Simulation summary

Formula, Symmetry, System, Functional, Remark, Result
CdPb2S3, Immm, "+1.6% biaxial strain in the (001) plane, other dimensions held", r²SCAN, without LO-TO splitting, highest phonon wavenumber at q = 0 (without LO–TO splitting) 227 cm⁻¹
chalcopyrite ZnGeAs2, -, +1.2% equibiaxial strain in (110), r²SCAN, -, strain energy 3.028 meV atom⁻¹; half-trace of the in-plane stress tensor (compression negative) 1.768 GPa